BeTe (110) [F4̄3m]/Si (110) [Fd3̄m] interface | r2SCAN+rVV10 with HSE06 band edges | valence band offset of BeTe with respect to Si -0.332 eV | conduction band offset of BeTe with respect to Si 0.936 eV
LaGaO₃ (001) [Pnma]/Si (100) [Fd3̄m] interface, coincidence cell 4 | r2SCAN+rVV10 with HSE06 band edges | valence band offset of LaGaO₃ with respect to Si -3.82 eV | conduction band offset of LaGaO₃ with respect to Si 0.570 eV
P21/c GeS2(001) on Fd-3m Si(111) | r2SCAN+rVV10 with HSE06 band edges | valence band offset of GeS₂ with respect to Si -0.760 eV | conduction band offset of GeS₂ with respect to Si 1.58 eV
Zn₂V₂O₇ (021) [C2/m]/GaP (110) [F4̄3m] interface | r2SCAN+rVV10 with HSE06 band edges | valence band offset of Zn₂V₂O₇ with respect to GaP -1.76 eV | conduction band offset of Zn₂V₂O₇ with respect to GaP -0.525 eV
BiInO₃ (100) [Pna2₁]/Sb₂Se₃ (100) [Pnma] interface | r2SCAN+rVV10 with HSE06 band edges | valence band offset of BiInO₃ with respect to Sb₂Se₃ -1.25 eV | conduction band offset of BiInO₃ with respect to Sb₂Se₃ 1.25 eV
Zn₂SnO₄ (010) [Imma] [spinel (110)]/CdS (110) [F4̄3m] interface | r2SCAN+rVV10 with HSE06 band edges | valence band offset of Zn₂SnO₄ with respect to CdS -0.556 eV | conduction band offset of Zn₂SnO₄ with respect to CdS 0.150 eV
SrBi₂Ta₂O₉ (100) [Cmc2₁]/KTaO₃ (100) [Pm3̄m] interface | r2SCAN+rVV10 with HSE06 band edges | valence band offset of SrBi₂Ta₂O₉ with respect to KTaO₃ -0.690 eV | conduction band offset of SrBi₂Ta₂O₉ with respect to KTaO₃ -0.384 eV
C2/c VS4(11-1) on P63mc BeO(10-10) | r2SCAN+rVV10 with HSE06 band edges | valence band offset of VS₄ with respect to BeO 2.79 eV | conduction band offset of VS₄ with respect to BeO -5.24 eV
I41/amd HfSiO4(100) on P-6c2 BaTiSi3O9(0001) | r2SCAN+rVV10 with HSE06 band edges | valence band offset of HfSiO₄ with respect to BaTiSi₃O₉ -1.39 eV | conduction band offset of HfSiO₄ with respect to BaTiSi₃O₉ 0.833 eV
C2/c CaGa4O7(100) on Pbca PdSe2(001) | r2SCAN+rVV10 with HSE06 band edges | valence band offset of CaGa₄O₇ with respect to PdSe₂ -1.93 eV
CsBr (110) [Pm3̄m]/InAs (110) [F4̄3m] interface, coincidence cell 2 | r2SCAN+rVV10 with HSE06 band edges | valence band offset of CsBr with respect to InAs -2.29 eV | conduction band offset of CsBr with respect to InAs 2.99 eV
InGaSb₂ (100) [P4̄m2] [zincblende (110)]/K₂O (110) [Fm3̄m] interface | r2SCAN+rVV10 with HSE06 band edges | valence band offset of InGaSb₂ with respect to K₂O 2.38 eV | conduction band offset of InGaSb₂ with respect to K₂O -0.719 eV